crystal & space group & functional & remark & energy of mixing from ZnCdAs4 and ZnHgAs4 in the F222 structure [meV/atom] \\
\hline
Zn$_2$CdHgAs$_8$ & No. 21 & HSE06 hybrid DFT & doubtful: it includes the strain energy of another functional's geometry & 0.033 \\